DFT results

[a collision-limit estimate on PBE0-D3(BJ)] the gas-phase reaction SiCl3(OtBu) → SiCl2(OtBu) + Cl (remark: not checked against measurements): log10 of an upper bound on the high-pressure rate constant in s⁻¹ at 200 °C = -32.9, log10 of an upper bound on the high-pressure rate constant in s⁻¹ at 300 °C = -24.1, log10 of an upper bound on the high-pressure rate constant in s⁻¹ at 400 °C = -18.0
[RPBE//rev-vdW-DF2] conversion of adsorbed CH2C and adsorbed oxygen into adsorbed CHC and adsorbed OH on Ru(0001): energy barrier measured from the isolated adsorbed reactants = 1.89 eV
[rev-vdW-DF2//r2SCAN+rVV10] Br-covered Co(0001) (1.2 Br atoms per nm² on the terrace), etch step *CoBr + *Br → CoBr2(g) (the Co is an adatom, and takes Br from the terrace), in-plane supercell area: 0.84 nm2 (remark: not checked against measurements; a higher saddle may lie on the way; the open-shell product is less sure; the saddle may be that of another motion): maximum energy climb along the path through desorption, from any state to a later one = 3.39 eV
[DD-PBE0 on r2SCAN+rVV10 geometries] rutile TiO2 with 2 Lu for Ti and 1 O vacancy in 12 formula units, lowest arrangement found, stress-free, space group Pm (remark: not checked against measurements; the rutile cell can't hold a distortion that may lower it; 4f levels left out): calculated bandgap = 3.5 eV
[HSE06-D3(BJ)//r2SCAN+rVV10] H-terminated Si(100)-(2×1), one H per surface dimer atom, reaction RuCp2 → Ru(C5H5)* + C5H5* (with further changes of bonds, opening one of the surface's Si-Si bonds; RuCp2 = bis(cyclopentadienyl)ruthenium), 1.18 nm² periodic slab model (remark: r2SCAN+rVV10 missed its lab check on barriers; a higher saddle may lie on the way; other bonds change too; the saddle covers only part of the step): activation energy from the adsorbed state = 2.57 eV, saddle-point energy relative to the isolated reactants = 1.89 eV
[r2SCAN ΔSCF on r2SCAN+rVV10 geometries] clean W(110) surface, C atom (in C5MoO5; bonded to O and Mo; one of 3 alike) of the adsorbed product of the step Mo(CO)6 → Mo(CO)5* + CO*, at a coverage of 0.88/nm² (remark: not checked against measurements; the product may have lower forms): chemical shift ΔEb of the C 1s photoelectron line after adding the work function of the surface without adsorbates, taking C attached to O and Mo in gas-phase Mo hexacarbonyl as zero = -2.63 eV, initial-state part of the C 1s shift (relative to C bonded to O and Mo in gaseous hexacarbonylmolybdenum, after adding the adsorbate-free surface's work function) = -0.11 eV, final-state (screening) part of the C 1s shift (relative to C bonded to O and Mo in gaseous hexacarbonylmolybdenum, after adding the adsorbate-free surface's work function) = -2.52 eV
[ωB97M-V//ωB97X-D3(BJ)] gaseous CrCl4, name: chromium tetrachloride: GS spin multiplicity = 3
[transition-state theory on r2SCAN+rVV10] amorphous hydrogenated silicon nitride (SiN:H) with 20 atomic percent hydrogen (simulation cell Si44N62H26), reaction Si-H + NH3 → Si-NH2 + H2 of one molecule with one Si-H bond, for a single 1.48 Å bond chosen for its low-energy transition state, bond lengths at the attacked atom Si–H 1.48 Å and Si–N 1.78, 1.81 and 1.82 Å, departing H bound to 1 Si (remark: not checked against measurements; the glass is a bond-switching model; no tunnelling or back reaction): base-10 logarithm of the ZPE-inclusive rate prefactor in s⁻¹ at 25 °C = 13.0, log10 of the first-order rate constant in s⁻¹ at 400 °C for a molecule adjacent to the bond = 1.5, log₁₀ k_eff (effective rate per bond in s⁻¹, equilibrium with 1 bar gas, 400 °C) = -0.6, base-10 logarithm of the ZPE-inclusive rate prefactor in s⁻¹ at 400 °C = 12.2, log10 of the first-order rate constant in s⁻¹ at 900 °C for a molecule adjacent to the bond = 5.8, log₁₀ k_eff (effective rate per bond in s⁻¹, equilibrium with 1 bar gas, 900 °C) = 2.1
[HSE06-D3(BJ)//r2SCAN+rVV10 with a ωB97M-V cluster correction] β-phase Si3N4 (0001) surface functionalized with OH at 6.0 groups/nm² and NH at 6.0 groups/nm², etch step (*N)2(*NH)Si(OH) + HCl(g) → (*N)(*NH)SiCl(OH) + *NH (HCl breaking the Si-N back bond (to *N)), lateral cell size: 1.50 nm² (remark: r2SCAN+rVV10 missed its lab check on barriers; the surface is metastable, as it has a lower form): activation barrier relative to the adsorbed reactants = 3.11 eV, ΔETS vs. isolated reactants = 2.77 eV, reverse activation energy from an intermediate = 2.54 eV
[r2SCAN+rVV10] amorphous HfO2 with 6.7 OH per nm², reaction C6H5S* + H* → PhSH at a full inhibitor layer of benzenethiol (bound by PhSH + OH* → C6H5S* + H2O; 4.2 per nm²), 1.19 nm² cell (remark: this method missed its lab check on layers' densities and losses; one patch of a glass that a learned potential made): activation energy (E_act) = 0.54 eV, ΔE_rxn (adsorbed products) = 0.23 eV, ΔEr (gaseous product desorbed) = 1.46 eV, reaction energy for desorption of the gaseous product = 1.23 eV
[RPBE at r2SCAN's lattice] 4H-SiC (P63mc), defect pair of a substitutional O impurity at the C site and an O interstitial, 4H host, defect charge 0, C1 with pseudo-Cs symmetry: O–Si separation averaged over 2 neighbouring Si atoms around the defect's other O atom = 1.629 Å, average distance between one of the two defect O atoms and 2 neighboring Si atoms = 1.629 Å
[PBEsol on r2SCAN+rVV10 geometries] Sc_Al–O_N complex at the 180° domain wall lying in the (10-10) plane of wurtzite AlN, inversion domain boundary of zigzag IDB* type, charge state +1, defect occupying (0.333, 0.667, 0) and (0.333, 0.667, 0.5) in paraelectric-cell coordinates, wall area per defect 93 Å², wall advancing as a flat plane (remark: not checked against measurements; uncorrected for its images' field, which can attract the wall): ΔE‡ of the domain-wall step through the defect, easier direction = 2.747 eV, domain-wall step barrier through the defect, harder direction = 3.218 eV, overall activation energy for the domain wall to cross the defect, easier direction = 3.113 eV, ΔE_barrier for the DW to pass the defect, overall, harder direction = 3.285 eV
[r2SCAN] monoclinic ZnGaInO4 (P2/m), defect pair of a substitutional N impurity at the O site and a H interstitial, Ga and Zn ordered in rows, charge 0, Cs symmetry, local vibrational mode: the 2nd highest of 3, a bend or wag of H across its bond to N: harmonic ¹⁴N → ¹⁵N isotope shift for the defect N atom = -2.1 cm-1
[r2SCAN+rVV10] zero-bias MIM junction of FE Hf0.5Zr0.5O2(001) (Pca2_1) with Mo(110) on both sides, 8 cation planes thick, ordered alloy, bcc Mo strained to fit the film, abrupt single-domain model, polarization counted from cubic fluorite, with Ti in place of all the outermost cations at its top interface, polarized away from the top interface, at the interface that the polarization points toward (remark: not checked against measurements): interlayer spacing between the last cation layer of the film and the first electrode layer = 2.56 Å, out-of-plane buckling of the electrode's atomic layer adjacent to the film = 0.35 Å, σ_Bader (electrode half next to the interface) = 0.24 e/nm², avg. Bader charge, outermost film O = -1.26 e, max. height of film O above the film's terminating cation layer = 1.10 Å
[B2GP-PLYP-D3(BJ)//ωB97X-D3(BJ)] the gas-phase dissociative electron attachment e⁻ + MgClBr → MgBr⁻ + Cl (remark: not checked against measurements): 0 K thermochemical threshold energy = 3.07 eV
[r2SCAN+rVV10] polar o-Hf0.5Zr0.5O2 with 6.25% of the cations replaced by Y and 1.56% of the O sites left vacant as compensation, ε = -1% (biaxial), (001) film, Hf15Zr15Y2O63 SQS supercell, uniform P reversal, spacer and polar layers trading places: mean anion displacement relative to the cations = 0.545 Å, effective charge of an anion over its travel = -2.00 e
[PBEsol] diffusion of the N vacancy in bulk WC-type TaN (remark: not checked against measurements): activation energy for migration = 3.90 eV
[RPBE//r2SCAN+rVV10] α-cristobalite SiO2(101) with 4.9 single silanols per nm², reaction Hf-O-H* + ZnEt2 → Hf-O-ZnEt* + C2H6 (next cycle's ligand exchange; following O-H* + HfCl4 → O-HfCl3* + HCl and then O-HfCl3* + H2O → O-HfCl2(OH)* + HCl and then O-HfCl2(OH)* + H2O → O-HfCl(OH)2* + HCl and then O-HfCl(OH)2* + H2O → O-Hf(OH)3* + HCl; the grafted Hf is bonded to one O and one OH of the surface), 1.63 nm² cell (remark: not checked against measurements): energy of adsorption before reaction, with negative values for bound states = 0.53 eV, reaction energy with both reactants and products at infinite separation = -0.98 eV, reaction energy ΔE, separated reactants → separated products, at the most favorable site found = -0.78 eV, E(adsorbed products) − E(separated reactants), before desorption = -0.67 eV, energy cost of desorbing the gaseous product from the surface = -0.31 eV
[r2SCAN+rVV10] bare RuAl (110) substrate, surface Ru atom (bonded to H, 6 Al and 4 Ru, and to C and Pt of the adsorbate; 0.2 Å above the adsorbate-free surface's top heavy atom) beside intact adsorbed Pt(MeCp)Me3, at a coverage of 1.00/nm² (remark: partly dissociated, with a bond stretched by over 18%; at best metastable, as a reacted form is lower): bond length between surface Ru and adsorbate Pt = 2.79 Å
[binary-encounter-Bethe (BEB) theory on Hartree-Fock orbitals with an ωB97M-V threshold] gaseous SnCl2(OH2), name: aquadichlorotin (remark: not checked against measurements): maximum of the total ionization cross section σ_ion(E) for electron collisions = 12.3 Å², electron energy at the ionization cross section maximum = 68 eV
[ωB97X-D3(BJ)] gaseous Ga(NEt2)⁺, doublet, cation of: (diethylamido)gallium: Hirshfeld charge of the gallium atom = 0.52 e, sum of Hirshfeld atomic charges over the diethylamido ligand = 0.48 e, Hirshfeld spin population ρ_spin(Ga) = 0.03, Hirshfeld ρ_spin(NEt2) = 0.97
[PBE0-D3(BJ)] gaseous [Sr(OMe)2]2: dipole moment = 9.69 D, ε_HOMO = -5.52 eV, calculated E_gap (HOMO-LUMO) = 4.13 eV, E_ZPE = 422.6 kJ/mol, absolute entropy at 298 K (standard state) = 617 J/(mol K), harmonic wavenumber of the strongest infrared band = 1152 cm-1
[PBEsol ΔSCF on r2SCAN+rVV10 geometries] bare TiSi2 (001) substrate (C54 phase), O atom (bonded to O, and to Si of the surface) of intact adsorbed O2, at a coverage of 0.64/nm² (remark: its lab check passed, but had no case like this; the thin slab distorts; the surface is metastable, as it has a lower form; at best metastable, as a reacted form is lower): O 1s binding energy (referenced to the Fermi level, calibrated to one measured line) = 531.55 eV
[CCSD(T)//ωB97X-D3(BJ)] reaction Se(NH2)(g) + e⁻ → Se⁺(g) + NH2⁻(g) + e⁻ (remark: not checked against measurements): 0 K thermochemical threshold energy = 11.52 eV
[rev-vdW-DF2] IrH(PF3)4 adsorbed on Si-terminated IrSi(011) (axes b < a < c) precovered with 5.1 Cl per nm², periodic surface cell of 1.57 square nanometres (remark: this method missed its lab check on clean surfaces): adsorption energy E_ads (negative = bound) = -0.38 eV
[LAK on r2SCAN geometries] non-crystalline In–Ga–Zn oxide with [In]:[Ga]:[Zn] = 3:1:1, O atom (bonded to 4 In; 3.62 Å from the defect) at an O vacancy (charge +2; the missing O was bonded to 2 In and 1 Ga; nearest metals Ga at 1.9 Å, In at 2.2 Å, In at 2.2 Å, In at 3.4 Å and In at 3.8 Å) (remark: such values missed their lab check; a learned potential made the glass; includes a lasting rearrangement of the glass): C_Q (e²qQ/h) of ¹⁷O = 2.59 MHz
[rev-vdW-DF2] AlMe2(OiPr) adsorbed on bare Cu(111), non-dissociative adsorption, θ = 0.67 nm⁻² (remark: the same calculation in r2SCAN+rVV10 missed its lab check; counts from the monomer, though the vapour can be largely dimers): adsorption energy (negative if bound) = -1.18 eV
[CCSD(T)//ωB97X-D3(BJ)] reaction S2F2(g) + e⁻ → SF⁺(g) + SF(g) + 2e⁻, parent molecule: disulfur difluoride (remark: not checked against measurements): 0 K thermochemical threshold energy = 13.37 eV
[r2SCAN with HSE06 band edges] β-Ga2O3 (C2/m), interstitial C (remark: a lower state may be missing; an unsure finite-size correction; the host's gap may be too narrow): transition level (+4/+2) above Ev = 2.12 eV, transition level (+4/+2) below Ec = 2.08 eV
[r2SCAN+rVV10] amorphous HfF4, reaction Hf* + 4 F* + 3 HCOOH(g) → Hf vacancy + HfF(HCOO)3(g) + 3 HF(g) at a top Hf atom (originally bonded to 6 F), in-plane supercell area: 1.39 nm2 (remark: this method missed its lab check on which materials etch; one site of one small amorphous model): overall reaction energy per removed atom = 3.37 eV
[r2SCAN] La–Y co-doped polar o-phase Hf0.5Zr0.5O2 (Pca2_1) with La on 3.12% and Y on 3.12% of cation sites, compensated by vacancies on 1.56% of O sites, zero stress, single Hf15Zr15LaYO63 SQS cell, homogeneous polarization switching with polar and spacer layers interchanged (remark: not checked against measurements; another path to the same state is lower): energy barrier for polarization reversal = 69.4 meV per formula unit
[r2SCAN+rVV10] initially unpassivated TiN(100) with fluorine adsorbed to an areal density of 8.4 atoms/nm², in-plane supercell area: 0.71 nm2 (remark: from a provisional projection): ICOHP_avg,before of retained Ti–N back bonds for surface Ti that ends up bonded to 1 added F = -3.52 eV, average Ti-N back-bond ICOHP after surface modification (unbroken bonds, surface Ti with 1 added F) = -2.92 eV